formula; space group; functional; plasma energy of the free electrons [eV]
tetragonal zirconium manganese antimonide Zr5MnSb2; I4/mcm, tetragonal; r²SCAN, from the optical spectrum; 2.23